First-principles data

Q: What does r²SCAN+rVV10 give for a free-standing (211) film of 5 cation layers cut from antipolar orthorhombic (Pbca) Hf0.5Zr0.5O2 (indexed on a 10.0 × 5.2 × 5.1 Å cell, Hf and Zr in alternate planes, at -3% biaxial strain, bare) (remark: this method missed its lab check)?
A: The change from the bulk in the spacing between cation layers 1 and 2 (counted from the face with the higher vacuum level) is 0.7 %, the change from the bulk in the spacing between cation layers 2 and 3 (counted from the face with the higher vacuum level) is 0.2 %, the change from the bulk in the spacing between cation layers 3 and 4 (counted from the face with the higher vacuum level) is 0.4 % and the change from the bulk in the spacing between cation layers 4 and 5 (counted from the face with the higher vacuum level) is 2.2 %.

Q: What does r²SCAN+rVV10 give for a polar o-phase (Pca21) HfO$_2$ (010) film with 6 layers of metal ions and vacuum on both sides (polar axis ∥ c, double-sided HF adsorption at 2 per 26 Å² per face) (remark: not checked against measurements)?
A: The change from the bulk in the spacing between cation layers 1 and 2 (counted from the surface, mean of both faces) is -1.2 % and the change from the bulk in the spacing between cation layers 3 and 4 (counted from the surface, mean of both faces) is -0.2 %.

Q: What does r²SCAN+rVV10 give for a Pbcn ZrO$_2$ (010) slab in vacuum (6 cation layers) (H$_2$O adsorbed on both surfaces at 1 per 26 Å² each, indexed to lattice parameters 5.0, 5.6 and 5.2 Å) (remark: not checked against measurements; the Pbcn crystal isn't quite a minimum; it may have no barrier to the lower form; only metastable)?
A: The change from the bulk in the spacing between cation layers 1 and 2 (counted from the surface, mean of both faces) is 1.2 %, the change from the bulk in the spacing between cation layers 2 and 3 (counted from the surface, mean of both faces) is 1.3 % and the change from the bulk in the spacing between cation layers 3 and 4 (counted from the surface, mean of both faces) is 1.1 %.

Task: estimate the r²SCAN+rVV10 result for a free-standing 6-cation-layer film of hexagonal P-3m1 La$_2$O$_3$ with (01$\bar{1}$1) faces (indices based on a 3.9 × 3.9 × 6.1 Å unit cell, 2×1 supercell, coverage of 8 H$_2$O per 55 Å² on each side) (remark: not checked against measurements).
Answer: change from the bulk in the spacing between cation layers 1 and 2 (counted from the surface, mean of both faces) 4.2 %, change from the bulk in the spacing between cation layers 2 and 3 (counted from the surface, mean of both faces) 2.1 % and change from the bulk in the spacing between cation layers 3 and 4 (counted from the surface, mean of both faces) 0.5 %

Task: estimate the r²SCAN+rVV10 result for a free-standing (0001) film of 6 cation layers cut from wurtzite (P63mc) GaN (2×2 cell, with 4 × (NH2⁻ added on the positive face and H⁺ added on the negative face) per 35 Å² cell) (remark: not checked against measurements).
Answer: change from the bulk in the spacing between cation layers 1 and 2 (counted from the polarization's positive face) 0.3 %, change from the bulk in the spacing between cation layers 2 and 3 (counted from the polarization's positive face) 0.5 %, change from the bulk in the spacing between cation layers 3 and 4 (counted from the polarization's positive face) 0.5 %, change from the bulk in the spacing between cation layers 4 and 5 (counted from the polarization's positive face) 0.5 % and change from the bulk in the spacing between cation layers 5 and 6 (counted from the polarization's positive face) 0.8 %